DFT results

We ran r2SCAN+rVV10 on a free-standing (010) film of 6 cation layers cut from polar orthorhombic (Pca21) HfO2 (polar axis c, with 1 HCl taken up on each face per 26 Å² cell) (remark: not checked against measurements) and found that its film-center polar displacement along the bulk polar direction divided by the bulk polar displacement is 108 %, its magnitude of the in-plane cation–anion polar displacement at the film center is 0.311 angstrom and its size of the out-of-plane polar shift between the cation and anion sublattices in the middle of the film is 0.000 angstrom.

We ran r2SCAN+rVV10 on a free-standing (100) slab of polar orthorhombic (Pca21) Hf0.5Zr0.5O2 with 8 cation layers (polar axis [001], Hf planes alternating with Zr planes, O → 2 F substitution at a coverage of 2 per 26 Å² on each surface) (remark: not checked against measurements) and found that its film-center polar displacement along the bulk polar direction divided by the bulk polar displacement is 100 %, its magnitude of the in-plane cation–anion polar displacement at the film center is 0.289 angstrom and its polar cation shift u_⊥ w.r.t. anions (film center, toward the + face) is 0.006 angstrom.

We ran r2SCAN+rVV10 on a free-standing (001) slab of polar orthorhombic (Pca21) ZrO2 with 6 cation layers (polar c axis, -3% in-plane biaxial strain, 1 OH⁻ on the P+ face and 1 H⁺ on the P− face per 25 Å²) (remark: not checked against measurements) and found that its film-center polar displacement along the bulk polar direction divided by the bulk polar displacement is 101 %, its magnitude of the in-plane cation–anion polar displacement at the film center is 0.008 angstrom and its polar cation shift u_⊥ w.r.t. anions (film center, toward the + face) is 0.318 angstrom.